LiInGe2P4 [I-4] | HSE06 | theoretical direct band gap 2.00 eV | mass per unit volume 3.79 g/cm³ | signed distance to the hull of all other phases (positive above) 8 meV/atom
CdBr2Cl3 [P1] | HSE06 | theoretical direct band gap 2.34 eV | theoretical fundamental gap including spin–orbit effects 2.31 eV
KV6Se8 [P1] | r²SCAN+rVV10 | theoretical direct band gap 0.51 eV
Cu2ZnO2 [P1] | r²SCAN | theoretical direct band gap 0.30 eV
PrZn3WN5 [P2_1] | r²SCAN (remark: 4f levels left out) | theoretical direct band gap 1.64 eV
AlGeSe [R-3m] | HSE06 | theoretical direct band gap 1.45 eV | theoretical fundamental gap including spin–orbit effects 1.27 eV
LaNbF7 [P2_1] | r²SCAN+rVV10 | theoretical direct band gap 0.82 eV
BaSiF6 [R-3m] | HSE06 | theoretical direct band gap 10.17 eV